Simulation summary

HSE06 predicts that the Mn interstitial in zinc-blende SiGe (an ordered alloy, charge 0, spin 3/2, about C3v symmetry, nucleus: Ge with 4 Si at 2.38 to 2.40 Å, 4.9 Å from the atom with the most spin) (remark: the ground state is unsure; the isotropic part lacks core polarization) has a principal ⁷³Ge hyperfine value (smallest in size) of -3.23 MHz, a principal ⁷³Ge hyperfine value (middle in size) of -3.23 MHz and a principal ⁷³Ge hyperfine value (largest in size) of -4.48 MHz.